Simulation summary

1. Pb2Sn2SeSTe2 (space group P2/m, #10): GAM (remark: doubtful: the cell and its end members may not have kept one structure) excess enthalpy over a mechanical mixture of P2/m PbSnSeTe and P2/m PbSnSTe 5.618 meV/atom